gaseous ScCl2(C2H4), name: dichloro(ethylene)scandium by ωB97M-V//ωB97X-D3(BJ) (remark: not checked against measurements) → adiabatic electron affinity EA_ad 1.98 eV